First-principles data

We ran r2SCAN linear response on tetragonal MnAg<sub>4</sub> (#87) (transition: Curie) and found that its MFA Curie temperature from linear-response J<sub>ij</sub> is 453 K, its Weiss temperature from linear-response exchange parameters is 453 K and its linear-response magnon bandwidth W is 74 meV.